HSE predicts that an N vacancy near the interface of pseudomorphic Al0.25Ga0.75N on GaN(0001) (1.6 Å into the Al0.25Ga0.75N from interface 2, the N face, (000-1), of GaN against Al0.25Ga0.75N, at a site bonded to 1 Al + 3 Ga) (remark: one site in one model; a metastable level; this method missed its lab check) has a thermodynamic charge-state transition energy (+2/+1) from the valence band top of Al0.25Ga0.75N of 0.62 eV and a trap level (+2/+1) below EC of Al0.25Ga0.75N of 3.10 eV. r2SCAN-D4/SMD//B3LYP-D4 gives the aqueous cleavage of the Si-Si bond of SiH-Si at a corner of a ten-atom cage cut from silicon and capped with H, as on a (111) face (a cluster model of silicon) by HF (3 added explicit waters, c(etchant) = 1 mol/L, direct no-adduct path instead of the lowest path located) (remark: this method missed its lab check) an activation free energy at 25 °C (largest rise from the reactants or any earlier minimum) of 130.1 kJ/mol. r2SCAN on r2SCAN+rVV10 geometries predicts that a Si atom (bonded to N and 3 C) of intact adsorbed trimethyl(pyrrolidino)silane on Ru(0001), with a quarter layer of O in hcp hollows (2×2) (coverage 0.99 per nm²) (remark: the hole is probably overscreened in this small cell) has a Bader charge on core-ionised Si, counting the hole's positive charge of 2.15 e and a core-hole-induced increase in the adsorbate's Bader electron count (overestimates CT) of 0.38. HSE predicts that N on O's site in monoclinic ZrO2 [P21/c] (charge 0, spin 1/2, on the O site with 3 Zr at a mean 2.09 Å, about C1 symmetry, nucleus: O with 3 Zr at 2.05 to 2.16 Å, 2.83 Å from the atom with the most spin) (remark: this charge is never the stable one) has an isotropic ¹⁷O HFCC of -8.13 MHz, an electron–nuclear dipolar coupling constant T for ¹⁷O (A∥ = A_iso + 2T) of -5.01 MHz, a ¹⁷O quadrupolar coupling constant CQ of -0.67 MHz, an electric field gradient asymmetry parameter of 0.34, a spin density integrated over the atom's Voronoi cell of 0.030 electrons and a s-orbital spin population in the atom's PAW sphere of 0.001 electrons. RPBE on rescaled r2SCAN geometries predicts that a free-standing 3.07 nm thick (111) film of cubic cobalt disilicide [Fm-3m] (30 atomic layers, Si termination top and bottom, bulk-truncated d12(Si–Co) = 0.77 Å) (remark: this method missed its lab check on elements' work functions) has an electron work function of 4.99 eV. PBE0-D3(BJ)//ωB97X-D3(BJ) predicts that the gas-phase dissociative electron attachment e⁻ + Nb(OEt)3 → Nb(OEt)2 + OEt⁻ (remark: not checked against measurements) has a 0 K thermochemical limit for the reaction of 2.34 eV. optB88-vdW//rev-vdW-DF2 gives CHCHCHC adsorbed on the Ni(111) surface (remark: the same calculation in rev-vdW-DF2 missed its lab check) an E_form using CH4 gas and H2 gas as references of 4.44 eV. HSE06 on r2SCAN+rVV10 geometries predicts that a free-standing (010) film of 6 cation layers cut from monoclinic (P21/c) Hf0.5Zr0.5O2 (Hf and Zr in alternate planes, at +1.5% biaxial strain, bare) (remark: not checked against measurements; the k-mesh can miss a band edge) has an Eea relative to the bulk conduction-band edge (mean of both sides) of 3.50 eV. r2SCAN+rVV10 predicts that the reaction PCl3(g) → PCl2* + Cl* (dissociative adsorption; the two halves go to opposite ends of two neighbouring dimers) at whichever two nearby dimer atoms give the lowest path (bare Si and bare Si) on clean Si(001)-(2×1) (lateral cell area of 2.36 nm²) has a difference in zero-point energy between the transition state and the adsorbed state of -0.02 eV, a ZPE(TS) − ZPE(separated reactants) of 0.02 eV, a zero-point vibrational contribution to ΔE_ads in the pre-reaction state of 0.04 eV and a zero-point vibrational energy (ZPVE) correction to the reaction energy of the product relative to the separated reactants of 0.05 eV. rev-vdW-DF2 on r2SCAN+rVV10 geometries gives one Ir atom on suspended single-layer 1H-WS2 with a pair of neighbouring V_S in the upper face (remark: the same calculation in r2SCAN+rVV10 missed its lab check) an Eb at the lowest-energy site, relative to the free atom (positive = bound) of 5.98 eV and a relative energy of the deepest site (zero: adatom on pristine sheet) of -2.90 eV. DD-PBE0 gives one N atom replacing one O atom in a-Ga2O3 (EF = EC, with ½N2 and ½O2 as reference states) (remark: a learned potential made the glass; not checked against measurements, and a related check on crystals missed) a root-mean-square deviation of the formation energy from its site average, charge +1 of 0.41 eV and a root-mean-square deviation of the formation energy from its site average, charge -1 of 0.30 eV. r2SCAN+rVV10 gives one He atom in normal-density SiO2 continuous random network generated by bond switching (bottleneck geometry for a single cell: centre to nearest atom of the empty glass 2.53 Å, ring composition 11 Si and 11 O, shortest guest–glass separation He···O 2.57 Å) (remark: this method missed its lab check on average over such films; the glass is a bond-switching model) an ETS − E_gas for permeation (TS: highest point of the easiest path through the glass, gas: free-gas reference state) of 0.03 eV, a migration barrier from the lowest-energy site to the highest saddle point on the most favorable path through the glass of 0.08 eV and a ZPE correction to the permeation barrier of 0.02 eV. CCSD(T)//ωB97X-D3(BJ) predicts that the gas-phase dissociative ionization e⁻ + TiCpBr → TiBr + Cp⁺ + 2 e⁻ (remark: not checked against measurements) has a 0 K thermochemical limit for the reaction of 13.31 eV. rev-vdW-DF2 predicts that solid-phase W(C6H6)2 (molecular crystal, space group Pa-3, 4 formula units per primitive cell, hypothetical packing copied from the Cr analogue) (remark: this method missed its lab check on differences between like compounds; probably too high, as the crystal has no thermal expansion or disorder; the crystal wasn't fully relaxed) has a S_gas − S_solid at 298 K and 1 bar of 176 J/(mol K). PBE0-D3(BJ) gives the gas-phase reaction YCl3(PMe3) → YCl3 + PMe3 (remark: not checked against measurements) a ΔH_diss(298 K) of the bond of 146.5 kJ/mol and a reaction entropy at 298 K and 1 bar of 151 J/(mol K). LAK gives tetragonal Rh2YSi2 [I4/mmm] (remark: not checked against measurements) a ρ₀λ product along a (constant mean free path approximation) of 19.7 ×10⁻¹⁶ Ω m², a ρλ along the c axis at constant λ of 11.4 ×10⁻¹⁶ Ω m² and a product of bulk resistivity and electron mean free path, averaged over current directions, with constant mean free path of 15.8 ×10⁻¹⁶ Ω m².